Calculated properties

| crystal | system | functional | remark | reaction energy to the adsorbed products relative to the separated reactants (annealed surface) [eV] |
|---|---|---|---|---|
| amorphous HfO2 with 6.7 OH per nm² | reaction LaCp3 → La(C5H5)2* + C5H5* (LaCp3 = tris(cyclopentadienyl)lanthanum), 1.19 nm² cell | r2SCAN+rVV10 | not checked against measurements; one patch of a glass that a learned potential made | -1.40 |